HSE06 gives H interstitial near the Al<sub>2</sub>O<sub>3</sub>–Ge(001) interface (0.3 Å into the Ge from interface 2, the lower (001) face of Ge against Al2O3, bonded to 1 O at charge +1, bonded to 1 O at charge -1) (remark: one site in one model; shallow levels aren't counted; the H stays a proton, with its electrons on the stack's own atoms; its depth differs with its charge) a stable charge state at the Ge VBM of 1 e and a stable charge state at the Ge CBM of -1 e.
HSE06 gives interstitial H near the interface of HfO2 on Ge(001) (1.2 Å into the Ge from interface 2, the lower (001) face of Ge against HfO2, bonded to 1 O at charge +1, bonded to 1 O at charge -1) (remark: one site in one model; shallow levels aren't counted; includes a wider rearrangement of the stack; the H stays a proton, with its electrons on the stack's own atoms; its depth differs with its charge) a stable charge state at the Ge VBM of 1 e and a stable charge state at the Ge CBM of -1 e.
r²SCAN predicts that a Ge vacancy near the SiO<sub>2</sub>/Ge(001) interface (depth 3.4 Å in Ge (interface 1), site coordinated by 4 Ge) (remark: one site in one model; shallow levels aren't counted) has a stable charge state at the Ge VBM of -1 e and a stable charge state at the Ge CBM of -2 e.